Crystal  Space group  System  Functional  Result
ordered Sn0.5Si0.5O2  C2221  -  HSE06@PBE  computed electronic band gap 4.9 eV
SnO  -  sheet, -1% uniaxial strain along a shortest lattice vector  GGA-PBEsol  computed E_g^dir 3.213 eV